compound	space group	system	theory	remark	shortest P···P pair distance d_min [angstrom]
triclinic Ta7Nb7V7C12P2	P1, #1	middle pair	r²SCAN	-	4.439
monoclinic Ti3Sn12S15P2Se13	Cm, #8	long dopant–dopant distance	r²SCAN+D3(BJ)	-	8.898
Cu6As2PS7	Cc	middle pair	r²SCAN	-	5.279
Mg7PTe8	Cm	far pair	HSE06	-	5.588
orthorhombic Mg8PSe7	Imma, #74	middle pair	HSE06	-	5.144
monoclinic In3Si3PTe8	C2/m, #12	long dopant–dopant distance	r²SCAN+D3(BJ)	-	6.033
monoclinic Sr4CaB3PN5	Pm, #6	middle pair	r²SCAN	-	4.036
triclinic Si27PC4	P1, #1	long dopant–dopant distance	r²SCAN	doubtful: the cells may differ in a second way, such as a distortion that only some of them made, so their differences needn't come from the stated change	4.363
triclinic Sr3Sn12P2Se13	P1, #1	closely spaced impurity pair	r²SCAN	-	3.994
monoclinic Be8PO7	Cc, #9	middle pair	r²SCAN	-	3.910
La3Co3Ni3As5P	Cmme	close pair	r²SCAN	-	2.964
triclinic Ba2Ga4PSe7	P1, #1	middle pair	HSE06	-	2.259